Computed values

compound; space group; case; theory; net spin magnetisation per cell [μ_B]; largest on-site spin moment [μ_B]
Al4TiO8; C2/m; Pb substituting for Al (4-fold site), 1 in 12; AM05; 1; 0.225